r²SCAN+rVV10 run on short-circuited metal-ferroelectric-metal capacitor of P4mm BaTiO3(001) with RuO2-terminated SrRuO3(001) as the metal, 17 cation planes thick, ending in BaO, at -3% biaxial strain, cubic perovskite SrRuO3 strained to fit the film, abrupt single-domain model (remark: not checked against measurements; carriers spilled into the film in r2SCAN+rVV10, so barriers and fields reflect a pinned band edge, not the interface) finished: normalized out-of-plane polarization P/P_bulk in the middle of the film = 82 %
r²SCAN+rVV10 run on shorted parallel-plate capacitor made of (0001)-oriented WZ Al0.67Sc0.33N and (111)-oriented, titanium-terminated TiN electrodes, 16 cation planes thick, ordered alloy with zigzag chains of the rarer cation, rock-salt TiN strained to fit the film, abrupt single-domain model (remark: not checked against measurements; the electrode is strained by up to 5.6%) finished: normalized out-of-plane polarization P/P_bulk in the middle of the film = 103 %
r²SCAN+rVV10 run on shorted metal-ferroelectric-metal structure of Pca2_1 Hf0.5Zr0.5O2(111) with Ru(0001) as top and bottom electrodes, 6 cation planes thick, ordered alloy, hcp Ru strained to fit the film, abrupt single-domain model, polarization counted from cubic fluorite, with 1/2 O removed and 1/2 N added for each outermost cation at its top interface, polarized toward the top interface (remark: not checked against measurements) finished: normalized out-of-plane polarization P/P_bulk in the middle of the film = 94 %
r²SCAN+rVV10 run on a shorted capacitor of polar (Pca21) Hf0.5Zr0.5O2 (001) between Ti-ended TiN(111) electrodes, 8 cation planes thick, ordered alloy, at +2% biaxial strain, rock-salt TiN strained to fit the film, abrupt single-domain model, polarization counted from cubic fluorite (remark: not checked against measurements; a band edge is near the Fermi level in r2SCAN+rVV10, so carriers may spill into the film) finished: normalized out-of-plane polarization P/P_bulk in the middle of the film = 88 %
r²SCAN+rVV10 run on tetragonal (P4mm) PbTiO3(001) sandwiched between short-circuited Pt(001) electrodes, 17 cation planes thick, ending in PbO, fcc Pt strained to fit the film, single domain, with Ba in place of all the outermost cations at its top interface, polarized toward the top interface (remark: not checked against measurements; carriers spilled into the film in r2SCAN+rVV10, so barriers and fields reflect a pinned band edge, not the interface) finished: normalized out-of-plane polarization P/P_bulk in the middle of the film = 78 %
r²SCAN+rVV10 run on FE BaTiO3 (tetragonal, P4mm, (001) orientation) between the Rh-terminated faces of two RhAl(001) electrodes shorted together, 17 cation planes thick, ending in BaO, CsCl-type RhAl strained to fit the film, abrupt single-domain model (remark: not checked against measurements; the electrode is strained by up to 5.7%) finished: normalized out-of-plane polarization P/P_bulk in the middle of the film = 102 %
r²SCAN+rVV10 run on short-circuited Pt(001)/wurtzite AlN(0001)/Pt(001) capacitor, 8 cation planes thick, fcc Pt strained to fit the film, abrupt single-domain model (remark: not checked against measurements) finished: normalized out-of-plane polarization P/P_bulk in the middle of the film = 100 %
r²SCAN+rVV10 run on wurtzite Ga0.67Sc0.33N(0001) sandwiched between short-circuited Mo-terminated MoN(0001) electrodes, 8 cation planes thick, ordered alloy with zigzag chains of the rarer cation, NiAs-type MoN strained to fit the film, single domain (remark: not checked against measurements; an interface reacted) finished: normalized out-of-plane polarization P/P_bulk in the middle of the film = 101 %